SOGGA11 run on LaPbSbO₆ [No. 149], -1% (112̄0) biaxial strain finished: computed minimum direct band gap = 3.184 eV